Simulation summary

crystal, space group, functional, result
MgSn5, R32, HSE06, density of states within about 0.2 eV of the Fermi energy 0.539 states/eV per atom
Li5Pt, P4/mmm, HSEsol, calculated band gap 0.00 eV